Q: What does B3LYP-D4/C-PCM give for the first intermediate in the aqueous cleavage of the B-N bond of B(NH2)(OH)-NHB(NH2)2 (a cluster model of boron nitride) by HF (3 further explicit waters, etchant at 1 mol/L, associative path; at this point: adduct)?
A: The boron–nitrogen separation along the bond to the leaving group is 1.496 Å, the B-F bond length (entering group) is 1.448 Å and the angle of the new bond relative to the bond to the leaving group is 112 deg.